Formula, Case, Functional, Remark, NQCC C_Q for ¹⁷O [MHz]
am-InGaZnO4, "O atom (bonded to 1 In, 1 Ga and 2 Zn; 2.76 Å from the defect) at an O vacancy (charge 0; the missing O was bonded to 1 In, 1 Ga and 2 Zn; nearest metals In at 1.7 Å, Zn at 1.9 Å, Zn at 2.1 Å, Ga at 2.6 Å and In at 3.3 Å)", HSE06 on r2SCAN geometries, such values missed their lab check; a learned potential made the glass, -3.63